Simulation summary

rhombohedral lanthanum aluminate, interstitial Au by r2SCAN with HSE06 band edges (remark: a lower state may be missing; the guest may have taken a host atom's site; not converged with the cell's size; spin-orbit coupling matters here, and is left out; less sure for a partly filled d or f shell; r2SCAN misplaces the host's 4f levels; the host's gap may be too narrow) → ε(+/-) − E_v 3.82 eV, E_c − ε(+/-) 1.50 eV